{"formula": "PdN₂O₆", "case": "neutral N vacancy defect (VN) in a sheet, 36-atom cell", "xc": "SCAN", "net spin moment of the cell [μB]": 1, "largest spin moment on one atom [μB]": 0.357}
{"formula": "NiMoF₆", "sg": "#148", "case": "neutral Mo-on-Ni antisite defect (MoNi), 32-atom cell", "xc": "PBEsol", "net spin moment of the cell [μB]": 0.000}
{"formula": "BaMnZnF₆", "sg": "#149", "case": "neutral Xe interstitial (Xeᵢ), 27-atom cell", "xc": "WC", "net spin moment of the cell [μB]": 15, "largest spin moment on one atom [μB]": 4.072}
{"formula": "In₄GaAs₃Sb₂", "sg": "#8", "case": "neutral Sb vacancy defect (VSb) (next to 1 Ga and 3 In), 30-atom cell", "xc": "HSE06", "remark": "doubtful", "net spin moment of the cell [μB]": 0.500, "largest spin moment on one atom [μB]": 0.069}
{"formula": "Rb2Ti6O13", "sg": "C2/m", "case": "neutral O vacancy (site 3 of 7), 42-atom cell", "xc": "r2SCAN+D3(BJ)", "net spin moment of the cell [μB]": 2, "largest spin moment on one atom [μB]": 0.347}
{"formula": "Ga₄Se₃Te₃", "sg": "#8", "case": "neutral Ga-on-Te antisite defect (GaTe) (site 2 of 3), 30-atom cell", "xc": "LDA", "remark": "doubtful", "net spin moment of the cell [μB]": 0.251, "largest spin moment on one atom [μB]": 0.045}
{"formula": "YMnRuC2", "sg": "I-4m2", "case": "neutral Ru vacancy, 25-atom cell", "xc": "LDA", "remark": "doubtful", "net spin moment of the cell [μB]": 0.008}
{"formula": "KBrF₄", "sg": "#140", "case": "neutral F vacancy defect (VF), 24-atom cell", "xc": "PBEsol", "net spin moment of the cell [μB]": 1, "largest spin moment on one atom [μB]": 0.331}
{"formula": "CaN₆", "sg": "#70", "case": "N-site Se (SeN) (2-fold site), 1 in 36", "xc": "r2SCAN+rVV10", "net spin moment of the cell [μB]": 1, "largest spin moment on one atom [μB]": 0.313}
{"formula": "delafossite CuInO₂", "sg": "#166", "case": "Cu-site Ir (IrCu), 1 in 13", "xc": "rMS-RPBEl", "net spin moment of the cell [μB]": 2.046, "largest spin moment on one atom [μB]": 1.516}
{"formula": "Hg3Zn3SeTe5", "sg": "Pm", "case": "Au substituting for Hg (site 3 of 3), 1 in 6", "xc": "LDA", "remark": "doubtful", "net spin moment of the cell [μB]": 0.296, "largest spin moment on one atom [μB]": 0.038}
{"formula": "NaTlO", "sg": "#59", "case": "Tl-site Mn (MnTl), 1 in 8", "xc": "LDA", "remark": "doubtful: the moment doesn't fit the electron count, so bands are partly filled on this k-mesh", "net spin moment of the cell [μB]": 4.686, "largest spin moment on one atom [μB]": 4.447}
{"formula": "BiTaO4", "sg": "P-1", "case": "Hf substituting for Bi (site 2 of 2), 1 in 4", "xc": "r2SCAN-L", "net spin moment of the cell [μB]": 1, "largest spin moment on one atom [μB]": 0.281}
{"formula": "N₂S₃Cl₂", "case": "S-site Br (BrS) (site 3 of 3) in a sheet, 1 in 15", "xc": "LDA", "net spin moment of the cell [μB]": 1, "largest spin moment on one atom [μB]": 0.270}
{"formula": "RbNiC₂N₂Cl", "sg": "#139", "case": "neutral C-on-Cl antisite defect (CCl), 28-atom cell", "xc": "PBEsol", "remark": "doubtful: the moment doesn't fit the electron count, so bands are partly filled on this k-mesh", "net spin moment of the cell [μB]": 2.875, "largest spin moment on one atom [μB]": 1.445}
{"formula": "K2MnH6", "sg": "Fm-3m", "case": "Al substituting for Mn, 1 in 4", "xc": "MN15-L", "remark": "doubtful: the run may have ended in a false, metastable or unconverged electronic or spin state", "net spin moment of the cell [μB]": 8}